* freestanding (101)-oriented Hf0.5Zr0.5O2 thin film 8 cation layers thick, cut from the ferroelectric orthorhombic Pca2_1 phase, polar c axis, layer-by-layer Hf/Zr ordering, 3 adsorbed HF per face per 37 Å² surface unit cell: r²SCAN+rVV10 (remark: the same calculation in HSE06 missed its lab check; it may have no barrier to the lower form; sensitive to the arrangement of H; only metastable; the k-mesh can miss a band edge) ionisation energy (from the bulk band edge, polarization's positive face) 5.99 eV, ionisation energy (from the bulk band edge, polarization's negative face) 8.47 eV